Simulation summary

RPBE//r2SCAN+rVV10 gives the reaction PH* → P* + H* (decomposition of an adsorbed fragment; the group's H moves to a surface Si atom that is bonded to its site) bridging neighbouring atoms of two dimers in one row (Si and Si) on otherwise clean silicon (001)-(2×1) surface (lateral cell area of 2.36 nm²) (remark: r2SCAN+rVV10 missed its lab check on barriers; a state with two lone dangling bonds may have a lower, spin-polarized form; other bonds change too; the path was followed in a higher electronic state; the surface rearranged as it relaxed) an activation barrier (from the start of the path) of 0.90 eV and a reverse barrier of 0.89 eV.
rev-vdW-DF2//r2SCAN+rVV10 gives the reaction O-SiH2(NEt2)* + NH3 → O-SiH2(NH2)* + HNEt2 (co-reactant's ligand exchange; following O-H* + SiH2(NEt2)2 → O-SiH2(NEt2)* + HNEt2; the grafted Si is bonded to one O of the surface) on α-cristobalite SiO$_{2}$(101) terminated by 4.9 non-geminal single silanol groups per nm² (lateral cell area of 1.63 nm²) (remark: r2SCAN+rVV10 missed its lab check on barriers; a higher saddle may lie on the way; the saddle covers only part of the step) an activation barrier (from the adsorbed state) of 0.63 eV, a transition-state energy (relative to the separated reactants) of 0.11 eV, a reverse barrier (from the adsorbed products) of 0.45 eV and an overall barrier (largest rise from any state to a later one, desorption included) of 0.63 eV.